[r2SCAN+rVV10] α-cristobalite SiO2(101) with 4.9 single silanols per nm², band of the Hf-Cl stretch of Cl bonded to Hf (the lower in wavenumber of 2 such; one mode per cell) at the reacting site after the step Ta-O-H* + HfCl4 → Ta-O-HfCl3* + HCl (earlier: TaCl5 binds at O-H and loses Cl as HCl, then H2O replaces the grafted group's Cl with OH, releasing HCl (four times)), 1.6 nm² cell (remark: not checked against measurements; the product may have lower forms; less sure, as it couples to atoms that were held): per-cell infrared absorption intensity for light polarized normal to the surface = 0.0 km/mol
[r2SCAN on r2SCAN+rVV10 geometries] clean monoclinic HfO₂(-111) slab, surface Hf atom (bonded to 6 O, and to F of the adsorbate; 0.9 Å below the adsorbate-free surface's top heavy atom) beside intact adsorbed ClF3, surface concentration Γ = 0.76 nm⁻² (remark: at best metastable, as a reacted form is lower): Bader atomic charge q(Hf) in the electronic ground state = 2.64 e, Hf Bader charge (core-hole state, incl. hole charge) = 2.80 e